First-principles data

We ran LDA on the magnesium cadmium mercury sulfide Mg3CdHg2S6 (C2/m) (remark: doubtful: it includes the strain energy of another functional's geometry) and found that its energy of mixing from MgHgS2 and MgCdS2 in the R-3m structure is -1.376 meV/atom.

We ran rVV10 on Ni3SeO5 (R3) and found that its density of states within about 0.4 eV of the Fermi level is 0.623 states/eV per atom, its spin polarisation near the Fermi level is 0.89 %, its highest zone-centre vibration of the computed cell is 628.2 cm⁻¹ and its largest spin moment on one atom is 0.460 μB.

We ran DD-PBE0 on NaLuPo2 (R-3m) and found that its theoretical smallest direct gap is 1.993 eV.

When Al2AsSb (P3m1) (+0.5% biaxial strain in the (0001) plane) is calculated with r2SCAN, the lattice constant a is 4.201 Å, the lattice constant c is 6.888 Å, the density is 3.954 g/cm³, the mean distance to the nearest neighbour is 2.527 Å, the shortest distance from Al to its first shell of neighbours is 2.474 Å and the longest distance from Al to its first shell of neighbours is 2.675 Å.

In the lab, unstrained CdO (Fm-3m) shows an optical gap of 2.3 eV. We ran HISS on wurtzite CdO (+4.5% equibiaxial strain in (10-10), other strain components zero) and found that its theoretical band gap is 1.8 eV.

We ran PBEsol on the lithium rubidium mercury telluride LiRbHgTe (F-43m) and found that its refractive index at 193 nm is 1.382, its extinction coefficient at 193 nm is 1.800, its long-wavelength refractive index (mean over directions) is 2.949 and its birefringence (extraordinary less ordinary index) is 0.000.

We ran HSE06 on MgLu2SiO6 (I4/m) and found that its volume is 10 Å³ per atom.

We ran BEEF-vdW on Nb2Zn (I4/mcm) and found that its volume is 17 Å³ per atom.